According to r²SCAN+U, trigonal FePtSbO6 (#163) has an electron occupation of the 5p subshell per antimony atom of 1.0, a centre of gravity of the occupied Sb 5p states with respect to the top of the valence band of -5.68 eV, an electron occupation of the 2p subshell per oxygen atom of 5.0 and a centre of gravity of the occupied O 2p states with respect to the top of the valence band of -3.65 eV. At the r²SCAN+rVV10 level, orthorhombic Tl3TaSe2S2 (#42) shows a volume per atom of 29 A^3/atom. At the r²SCAN+U level, tetragonal Sr2FeSbO6 (#87) shows a bandgap pressure coefficient αP of 7.3 meV/GPa, a calculated slope of Eg versus the natural logarithm of volume of -1.20 eV, a calculated direct band gap deformation potential ∂Eg,dir/∂ln V of 0.06 eV, a log-log slope of magnetic moment versus volume of 0.00 and an incompressibility K of 165 GPa. At the r2SCAN meta-GGA level, hexagonal niobium nitride (Nb5N6) (#193) shows an electron occupation of the 4d subshell per niobium atom of 3.3, a niobium 4d band centre (filled states only, Fermi level at zero) of -4.62 eV, an electron occupation of the 2p subshell per nitrogen atom of 4.0 and a nitrogen 2p band centre (filled states only, Fermi level at zero) of -5.44 eV. According to r2SCAN meta-GGA, La2Pt4In5 (Fmmm) has an interband ε2 at 3 eV of 13 and an interband ε2 at 5 eV of 7.0. At the r2SCAN meta-GGA level, the 151Eu Mössbauer spectrum of BaEuGa4O8 (Imm2) shows a Eu isomer shift δ (vs. EuF3) of -11.2 mm/s, a quadrupolar coupling constant at the Eu nucleus of -15.48 mm/s, a Vzz(Eu) of -12.3 ×10²¹ V/m² and an EFG asymmetry (Eu) of 0.56. At the r2SCAN meta-GGA level, tetragonal Zr-Nb-Ir compound ZrNbIr6 (#123) shows a mean Bader charge on zirconium atoms of 1.86 e, a mean Bader charge on niobium atoms of 1.68 e and a mean Bader charge on iridium atoms of -0.59 e. At the r²SCAN shifted to the HSE06 gap + SOC level, FrLuPo2 (R-3m) shows a calculated E_onset − Eg of 0.38 eV, a direct optical absorption onset E_onset at 10 μm⁻¹ of 1.91 eV, a 589 nm absorption coefficient due to k-conserving transitions of 24 per μm and an ideal solar cell efficiency for a 0.5 μm thick absorber with direct absorption only of 19.3 %. According to r²SCAN+U, triclinic Yb2Cu(SO4)2(TeO3)2 (#2) has an electron occupation of the 5s subshell per tellurium atom of 1.3, a centre of gravity of the occupied Te 5s states with respect to the top of the valence band of -8.15 eV, an electron occupation of the 5p subshell per tellurium atom of 1.9, a centre of gravity of the occupied Te 5p states with respect to the top of the valence band of -4.05 eV, an electron occupation of the 3p subshell per sulfur atom of 1.2 and a centre of gravity of the occupied S 3p states with respect to the top of the valence band of -6.30 eV. At the r2SCAN meta-GGA level, monoclinic silver gold sulfide (Ag6AuS4) (#8) shows a closest Au–S contact distance of 2.34 Å and a closest Ag–S contact distance of 2.38 Å. According to r2SCAN meta-GGA, monoclinic tantalum vanadium nitride (TaV2N) (#12) has a lightness (L*) of 80, an a* (CIELAB colour) of 0.00, a CIELAB b* of 2 and a chroma (C*ab) of 2. At the r2SCAN meta-GGA level, CaYPd6 (P-6m2) shows a real part of the dielectric function at 633 nm of 4.3 and an absorptive part ε2 of the complex permittivity for 633 nm light of 13. At the r²SCAN+rVV10 level, monoclinic cesium yttrium mercury iodide (CsYHgI6) (#5) shows an E_hull of 64 meV/atom, a cohesive energy per atom of 2.80 eV atom⁻¹, a density of 4.56 g cm⁻³ and a formation enthalpy with spin-orbit coupling of -1.171 eV atom⁻¹. At the r²SCAN+rVV10 level, Y7RhBr12 (R-3) shows a formation energy of -1.8 eV atom⁻¹. As measured, B2S3 (monoclinic, P21/c) has a density of 1.95 g/cm³ (directly measured density). According to r2SCAN meta-GGA, B2S3 (Cc) has a G-modulus of 73.9 GPa, an elastic modulus (E) of 172 GPa, a transverse contraction ratio of 0.17, a density of 2.75 g cm⁻³, an incompressibility K of 83.3 GPa and an elastic anisotropy index Aᵁ of 0.23. According to r2SCAN meta-GGA, SrIr4P3 (P4/mmm) has a closest Ir–P contact distance of 2.32 Å and a closest Sr–P contact distance of 3.26 Å.